First-principles data

Q: What does optB88-vdW//r2SCAN+rVV10 give for the reaction O-H* + Hf(NEtMe)4 → O-Hf(NEtMe)3* + HNEtMe (Hf(NEtMe)4 = tetrakis(ethylmethylamido)hafnium) at a full inhibitor layer of aniline (bound by aniline + OH* → C6H6N* + H2O; 4.2 per nm²) on a-HfO2 with an OH site density of 6.7 sites/nm² (surface cell area 1.19 nm²) (remark: not checked against measurements; a surface atom is drawn up, over an unknown barrier; an unconfirmed saddle; crowded by its periodic images; one patch of a glass that a learned potential made)?
A: The activation barrier (from the adsorbed state) is 2.10 eV.

Task: estimate the optB88-vdW//r2SCAN+rVV10 result for the reaction Ru(C6H6)(chd) → C12H13Ru* + H* (by C-H scission; Ru(C6H6)(chd) = (benzene)(1,3-cyclohexadiene)ruthenium) on bare tungsten(110) (surface cell area 1.13 nm²) (remark: r2SCAN+rVV10 missed its lab check on barriers; crowded by its periodic images; the adsorbed molecule has a nearly broken bond).
Answer: activation barrier (from the adsorbed state) 1.24 eV

Task: estimate the ωB97M-V//r2SCAN+rVV10 result for the reaction hexyne → C6H10(CH3)* (in which the surface's Si-C bond parts, with what it took from the surface in brackets; hexyne = 3-hexyne) on methylated amorphous SiO2 with 2.8 Si-CH3/nm² and 1.4 OH/nm² (model of SiOCH) (surface cell area 1.45 nm²) (remark: r2SCAN+rVV10 missed its lab check on barriers; one patch of a glass that a learned potential made; the slab may have a lower form).
Answer: activation barrier (from the adsorbed state) 3.79 eV and transition-state energy (relative to the separated reactants) 3.00 eV

Task: estimate the HSE06-D3(BJ)//r2SCAN+rVV10 result for the reaction H* + H* → H2(g) (recombinative desorption) at neighbouring atoms of two dimers in one row (Ge-H and Ge-H) on otherwise clean Si(001)-2×1, with its top two layers of Ge (2.36 nm² supercell) (remark: r2SCAN+rVV10 missed its lab check on barriers; the reference surface relaxed to a lower form).
Answer: activation barrier 1.49 eV and reverse barrier (from the adsorbed products) 0.71 eV

Q: What does RPBE//r2SCAN+rVV10 give for the reaction Cl(g) + H* → HCl(g) (abstraction by a radical) at a surface C atom at a step's edge on hydrogen-covered (0001) face of 4H-SiC with bilayer-high surface steps (2.62 nm² supercell) (remark: r2SCAN+rVV10 missed its lab check on barriers; a barrierless path may exist; a higher saddle may lie on the way; other bonds change too)?
A: The activation barrier (from the start of the path) is 0.63 eV, the transition-state energy (relative to the separated reactants) is -0.07 eV, the reverse barrier (from an intermediate) is 0.61 eV and the overall barrier (largest rise from any state to a later one, desorption included) is 0.76 eV.

Task: estimate the r2SCAN+rVV10 result for the reaction W(CO)6 → WC6O6* (in which the surface's Si-N bond parts) on amorphous Si3N4, surface groups: 4.3 NH2/nm² + 4.3 NH/nm² (surface cell area 1.16 nm²) (remark: this method missed its lab check on barriers; its edge-sharing tetrahedra may be unusually reactive; one patch of a glass that a learned potential made; the slab has a lower form).
Answer: activation barrier (from the adsorbed state) 1.21 eV and transition-state energy (relative to the separated reactants) 0.63 eV

Q: What does RPBE//r2SCAN+rVV10 give for the reaction N2H4 → NHNH2* + H* (dissociative adsorption) on adsorbate-free Ir(111) (1.02 nm² supercell) (remark: r2SCAN+rVV10 missed its lab check on barriers)?
A: The activation barrier (from the adsorbed state) is 0.75 eV, the transition-state energy (relative to the separated reactants) is 0.13 eV and the reverse barrier is 0.60 eV.

Task: estimate the r2SCAN+rVV10 result for the reaction toluidine → C7H8N* + H* (by N-H scission; toluidine = p-toluidine) on bare ruthenium(0001) (surface cell area 1.01 nm²) (remark: this method missed its lab check on barriers).
Answer: activation barrier (from the adsorbed state) 0.96 eV and transition-state energy (relative to the separated reactants) -2.65 eV

Task: estimate the r2SCAN+rVV10 result for the reaction RuO4 → RuO4* (between the inhibitors) at a full inhibitor layer of butylamine (bound by BuNH2 → C4H10N* + ½ H2; 6.1 per nm²) on bare copper(111) (surface cell area 1.48 nm²) (remark: not checked against measurements; the adsorbed precursor is ionized, so this holds only at about one per cell; the top may be a constrained point on the way into the layer).
Answer: activation barrier (from the adsorbed state) 1.25 eV

Task: estimate the r2SCAN+rVV10 result for the reaction O-H* + Ru(cymene)(chd) → O-Ru(cymene)(chd·H)* (Ru(cymene)(chd) = (1,3-cyclohexadiene)(p-cymene)ruthenium) on Cu2O(100) with 5.6 bridging OH per nm² (a model of copper's native oxide) (1.43 nm² cell) (remark: this method missed its lab check on barriers; a lower path may exist; crowded by its periodic images).
Answer: activation barrier (from the adsorbed state) 1.29 eV

Task: estimate the HSE06-D3(BJ)//r2SCAN+rVV10 result for the etch step *PH + HBr(g) → Br (on 2 In) + *PH-H (HBr splitting its H-Br bond) on InP(100)-(2×2), ending in P dimers with one H each (1.39 nm² supercell) (remark: not checked against measurements).
Answer: activation barrier (from the adsorbed state) 0.64 eV, transition-state energy (relative to the separated reactants) 0.11 eV and reverse barrier 1.33 eV

Q: What does RPBE//r2SCAN+rVV10 give for the reaction AsH3(g) → AsH2* + H* (dissociative adsorption) at neighbouring atoms of two dimers in one row (bare Si and bare Si) on clean silicon (001) surface with a 2×1 reconstruction (2.36 nm² supercell) (remark: r2SCAN+rVV10 missed its lab check on barriers; a state with two lone dangling bonds may have a lower, spin-polarized form)?
A: The activation barrier (from the adsorbed state) is 0.27 eV, the transition-state energy (relative to the separated reactants) is -0.16 eV and the reverse barrier is 1.41 eV.

Q: What does rev-vdW-DF2 on r2SCAN+rVV10 geometries give for the reaction Si-N + NH3 → Si-NH2 + H-N of one molecule with one Si-N bond in a-Hf2Si2O5N2 (one representative 1.7 Å bond, attacked Si coordinated by 2 O and 2 N, leaving N by 3 Si at 122° and 123° to that bond) (remark: barely checked against measurements; a learned potential made the glass; other bonds change too; probably about 0.2 eV too low, to judge by coupled cluster on molecules; the search is unsure in glasses with a metal; includes the molecule's move from another atom, where it may react more easily; the attacked bond doesn't fully break; a higher saddle may lie on the way)?
A: The activation barrier (from the molecule's lowest state beside the bond) is 3.54 eV.

Q: What does r2SCAN+rVV10 give for the reaction N-H* + Ru(cymene)(chd) → N-Ru(chd)(cymene·H)* (Ru(cymene)(chd) = (1,3-cyclohexadiene)(p-cymene)ruthenium) on AlN(0001) with 0.75 ML NH2 + 0.25 ML NH3 on the surface Al atoms (surface cell area 1.00 nm²) (remark: this method missed its lab check on barriers; a lower path may exist; crowded by its periodic images; the polar slab has an unscreened field)?
A: The activation barrier (from the adsorbed state) is 2.66 eV and the transition-state energy (relative to the separated reactants) is 1.78 eV.

Task: estimate the r2SCAN+rVV10 result for the reaction butanal → C4H7O* + H* (by C-H scission) on a-MoO3 with 4.1 OH/nm² (Mo native oxide model) (surface cell area 1.46 nm²) (remark: this method missed its lab check on barriers; from a constrained structure, not a true saddle; its electronic state is in doubt; one patch of a glass that a learned potential made).
Answer: activation barrier (from the adsorbed state) 2.12 eV and transition-state energy (relative to the separated reactants) 1.05 eV

Task: estimate the optB88-vdW//r2SCAN+rVV10 result for the reaction Mo(cht)(CO)3 → Mo(cht)(CO)2* + CO* (Mo(cht)(CO)3 = tricarbonyl(cycloheptatriene)molybdenum) on TiN(100) (clean surface) (surface cell area 1.16 nm²) (remark: r2SCAN+rVV10 missed its lab check on barriers; the adsorbed molecule has a nearly broken bond).
Answer: activation barrier (from the adsorbed state) 1.25 eV

Q: What does rev-vdW-DF2 on r2SCAN+rVV10 geometries give for the reaction Si-O + HF → Si-F + H-O of one molecule with one Si-O bond in BSG oxide with a 4:15 B-to-Si atomic ratio (simulation cell Si30B8O72) (bond with min. E_TS among those tested) (remark: barely checked against measurements; the glass is a bond-switching model; probably about 0.2 eV too low, to judge by coupled cluster on molecules)?
A: The activation barrier (from the molecule's lowest state beside the bond) is 1.08 eV.

Q: What does RPBE//r2SCAN+rVV10 give for the reaction O-H* + Sn(NMe2)4 → O-Sn(NMe2)3* + HNMe2 (first ligand exchange) on hydroxylated wurtzite ZnO(0001), with 5.6 bridging OH per nm² (1.08 nm² cell) (remark: r2SCAN+rVV10 missed its lab check on barriers; the polar slab has an unscreened field)?
A: The activation barrier (from the adsorbed state) is 0.06 eV, the transition-state energy (relative to the separated reactants) is 0.49 eV, the reverse barrier (from the adsorbed products) is 0.24 eV and the overall barrier (largest rise from any state to a later one, desorption included) is 0.49 eV.

Q: What does rev-vdW-DF2//r2SCAN+rVV10 give for the reaction O-H* + (O)2HfCl2* → (O)3HfCl* + HCl (later ligand exchange; following O-H* + HfCl4 → O-HfCl3* + HCl and then O-H* + O-HfCl3* → (O)2HfCl2* + HCl; the grafted Hf is bonded to two O and two OH of the surface) on hydroxylated α-Al2O3(0001), with 15.3 bridging OH per nm² (1.37 nm² cell) (remark: r2SCAN+rVV10 missed its lab check on barriers; no saddle was found)?
A: The activation barrier is 1.14 eV and the overall barrier (largest rise from any state to a later one, desorption included) is 1.14 eV.

Task: estimate the rev-vdW-DF2 on r2SCAN+rVV10 geometries result for the reaction Si-O + HBr → Si-Br + H-O of one molecule with one Si-O bond in porous organosilicate glass (SiCOH) with two methyl groups to three Si (modelled as Si27C18O45H54) (at the bond with the lowest transition state found) (remark: barely checked against measurements; the glass is a bond-switching model; probably about 0.2 eV too low, to judge by coupled cluster on molecules).
Answer: activation barrier (from the molecule's lowest state beside the bond) 0.99 eV

Task: estimate the HSE06-D3(BJ)//r2SCAN+rVV10 result for the reaction SiH3* → SiH2* + H* (decomposition of an adsorbed fragment; the group's H moves to a surface C atom that is two bonds from its site) at two neighbouring top atoms (C-SiH3 and bare C) on otherwise H-covered 4H-SiC(000-1) (0.98 nm² supercell) (remark: r2SCAN+rVV10 missed its lab check on barriers).
Answer: activation barrier 0.66 eV and reverse barrier 1.19 eV

Q: What does HSE06-D3(BJ)//r2SCAN+rVV10 give for the reaction SiH4(g) → SiH3* + H* (dissociative adsorption) at the two atoms of one dimer (bare Ge and bare Ge) on clean Ge0.875Sn0.125(001)-2×1, strained to the lattice of Ge (−1.9%) (2.56 nm² cell) (remark: r2SCAN+rVV10 missed its lab check on barriers; one random arrangement of the alloy)?
A: The activation barrier (from the adsorbed state) is 0.68 eV, the transition-state energy (relative to the separated reactants) is 0.21 eV, the reverse barrier is 1.77 eV and the overall barrier (largest rise from any state to a later one) is 0.68 eV.

Q: What does PBE0-D3(BJ) on r2SCAN+rVV10 geometries give for the reaction Si-O + NH3 → Si-NH2 + H-O of one molecule with one Si-O bond in organosilicate glass (SiCOH) with CH3/Si = 1/3 (Si30C10O55H30 model) (bond with min. E_TS among those tested) (remark: barely checked against measurements; the glass is a bond-switching model; probably about 0.2 eV too low, to judge by coupled cluster on molecules)?
A: The activation barrier (from the molecule's lowest state beside the bond) is 0.98 eV.

Task: estimate the RPBE//r2SCAN+rVV10 result for the reaction O-H* + O-HfCl3* → (O)2HfCl2* + HCl (later ligand exchange; following O-H* + HfCl4 → O-HfCl3* + HCl; the grafted Hf is bonded to one O and one OH of the surface) on amorphous InGaZnO4 surface bearing 6.9 OH groups per nm² (1.16 nm² supercell) (remark: r2SCAN+rVV10 missed its lab check on barriers; a higher saddle may lie on the way; no saddle was found; one patch of a glass that a learned potential made).
Answer: activation barrier 1.05 eV